DFT results

Task: estimate the LAK ΔSCF on r²SCAN geometries result for an O atom (neighbours Ga at 1.89 Å (which has 4 O), In at 2.12 Å (6 O), Zn at 2.17 Å (4 O), In at 2.19 Å (5 O); 2.78 Å from the defect) at an O vacancy (charge 0; the missing O was bonded to 1 In, 1 Ga and 2 Zn; nearest metals In at 1.7 Å, Zn at 1.9 Å, Zn at 2.1 Å, Ga at 2.6 Å and In at 3.3 Å) in amorphous InGaZnO4 (remark: not checked against measurements; a learned potential made the glass).
Answer: O 1s binding energy relative to the average for oxygen in the defect-free film 0.57 eV

Q: What does PBE0-D3(BJ)/SMD//B3LYP-D4 with no outer waters give for the aqueous half-reaction [RuO(H2O)5]²⁺ + H⁺ + e⁻ ⇌ [Ru(OH)(H2O)5]²⁺ (remark: the same calculation in ωB97M-V/SMD missed its lab check; the method's mean absolute error on like measurements is 0.38 V)?
A: The E° vs SHE is 1.04 V.

Q: What does optB88-vdW on rev-vdW-DF2 geometries give for an ordered monolayer of the carboxylic acid C13H26O2 (R-COOH → RCOO* + H*, R = dodecyl, H* on a surface anion) on bare (101) surface of anatase TiO2 (remark: not checked against measurements; a small difference, which magnifies errors)?
A: The differential reaction energy per molecule from 2.58 to 3.45 molecules/nm² (negative = favorable) is -2.7 eV and the differential reaction energy per molecule from 3.45 to 5.17 molecules/nm² (negative = favorable) is -2.6 eV.

Task: estimate the LAK on r²SCAN geometries result for an O atom (bonded to 3 In and 1 Zn; 3.61 Å from the defect) at an O vacancy holding one H (charge +1; as H on metal; the missing O was bonded to 2 In and 2 Zn; nearest metals Zn at 1.9 Å, In at 2.1 Å, In at 2.9 Å, Zn at 3.1 Å and Ga at 3.1 Å) in In-Ga-Zn oxide (amorphous, 3:1:2 metal atomic ratio) (remark: such values missed their lab check; a learned potential made the glass).
Answer: ¹⁷O quadrupolar coupling constant C_Q -1.89 MHz

Q: What does rev-vdW-DF2//r²SCAN+rVV10 give for the etch reaction ZrF4(s) + THF(g) → ZrF4(THF)(g) of bulk ZrF4 crystal in C2/c (remark: only r2SCAN+rVV10 has a lab check's verdict)?
A: The energy of the overall reaction per atom removed is 1.00 eV.

Q: What does PBE0-D4//rev-vdW-DF2 give for solid W(C11H11)(allyl)(CO)2 (C11H11 has SMILES Cc1ccc(C)[c-]2cccc12) (molecular crystal, P21/c symmetry, primitive-cell Z = 4, hypothetical structure with the Mo analogue as template) (remark: the same calculation in rev-vdW-DF2 missed its lab check on differences between like compounds)?
A: The static-lattice sublimation energy is 111.4 kJ mol⁻¹, the enthalpy of sublimation at 298 K, estimated as the static sublimation energy minus 2RT is 106.4 kJ mol⁻¹ and the D4 London dispersion contribution to the sublimation energy (no vibrations) is 111.7 kJ mol⁻¹.

Task: estimate the transition-state theory on rev-vdW-DF2//r²SCAN+rVV10 result for the reaction Mo(CO)6 → Mo(CO)5* + CO at a full inhibitor layer of hexanethiol (bound by HexSH + OH* → C6H13S* + H2O; 4.5 per nm²), less one molecule per cell, on amorphous Al2O3 with 7.2 OH per nm² (1.11 nm² cell, gas at 10 Pa) (remark: not checked against measurements; from a constrained structure, not a true saddle; one patch of a glass that a learned potential made; the slab has a lower form; with estimated vibrations).
Answer: log10(r_net / s⁻¹) per site at 150 °C, competing reactions neglected -29.5, log10(r_net / s⁻¹) per site at 250 °C, competing reactions neglected -23.9 and log10(r_net / s⁻¹) per site at 350 °C, competing reactions neglected -20.1

Task: estimate the transition-state theory on HSE06-D3(BJ)//r²SCAN+rVV10 result for the reaction SiH3CH3(g) → SiH2CH3* + H* (dissociative adsorption) at the two atoms of one dimer (bare Si and bare Si) on adsorbate-free Si(001)-2×1 with one P atom on the nearest crystallographically similar top site not bonded to the site (lateral cell area of 2.36 nm²) (remark: r2SCAN+rVV10 missed its lab check on barriers).
Answer: log10 of the rate constant in s⁻¹ from the adsorbed state at 800 °C 10.5 and log10 of the rate constant in s⁻¹ from the adsorbed state at 1000 °C 10.8

Q: What does harmonic transition-state theory on r²SCAN+rVV10//rev-vdW-DF2 give for the reaction H2O* + Cl* → HCl* + OH* on the Al/Co-terminated CoAl(110) surface (remark: the same calculation in rev-vdW-DF2 missed its lab check on barriers; the slab's lower magnetic state isn't used)?
A: The log10 of the forward reaction rate per site in s⁻¹ at unit coverages and 200 °C is 3.2, the log10 of the forward reaction rate per site in s⁻¹ at unit coverages and 300 °C is 4.9, the log10 of the forward reaction rate per site in s⁻¹ at unit coverages and 400 °C is 6.0 and the log₁₀(k_−1/s⁻¹), reverse step, per site with θ = 1 for each reacting adsorbate, T = 300 °C is 11.2.

Task: estimate the r²SCAN-D4//ωB97X-D3(BJ) result for the gas-phase dissociative electron attachment e⁻ + NiH(dmap) → NiH⁻ + dmap (dmap: 1-dimethylamino-2-propoxo) (remark: not checked against measurements; a ground state's spin is unsure).
Answer: thermodynamic threshold (T = 0 K) 3.14 eV

Q: What does ωB97X-D3(BJ) give for the transition state of the gas-phase protolysis SiHCl3 + CH3OH → SiHCl2OCH3 + HCl (singlet path)?
A: The magnitude of ν_imag is 231 cm-1 and the net Hirshfeld charge on the first reactant moiety is -0.24 e.

Task: estimate the LAK on r²SCAN geometries result for an O atom (bonded to 2 Ga and 1 Zn at 1.85 to 1.99 Å) in In-Ga-Zn oxide (amorphous, 1:3:6 metal atomic ratio) (defect-free, melt-quenched sample 3) (remark: such values missed their lab check; a learned potential made the glass).
Answer: ¹⁷O quadrupolar coupling constant C_Q 5.15 MHz

Task: estimate the B2GP-PLYP-D3(BJ)//ωB97X-D3(BJ) result for the EI fragmentation YCl3(C2H4) + e⁻ → [C2H4]⁺ + YCl3 + 2e⁻ (gas phase) (remark: not checked against measurements).
Answer: thermodynamic threshold (T = 0 K) 11.14 eV

Task: estimate the PBEsol result for the (32-53) twin boundary in Mg-type Ru (remark: the same calculation in r2SCAN missed its lab check).
Answer: GB energy 2.247 J m-2

Q: What does PBEsol give for an interstitial boron impurity at the Σ3 (111)[1-10] symmetric tilt grain boundary in body-centered cubic molybdenum (GB coverage of one B atom per 0.17 nm², uniaxial strain along the GB normal at 0 K with no lateral strain, 30-site bicrystal supercell, shortest dimension 4.5 Å, 14 Å between GBs, zero strain at the solute-free bicrystal length, positive in tension)?
A: The normal stress σn (ε = 0%) is -9.7 GPa, the normal stress σn (ε = 3%) is 3.1 GPa, the normal stress σn (ε = 6%) is 13.0 GPa, the normal stress σn (ε = 9%) is 21.8 GPa, the normal stress σn (ε = 12%) is 28.0 GPa and the normal stress σn (ε = 15%) is 31.9 GPa.

Q: What does r²SCAN-D4//ωB97X-D3(BJ) give for gaseous Sn(SiH3)⁻ (triplet, anion of: (silyl)tin) (remark: the singlet is spin-contaminated, so the true gap is probably about twice this)?
A: The singlet–triplet electronic energy gap (ES − ET) is 0.19 eV.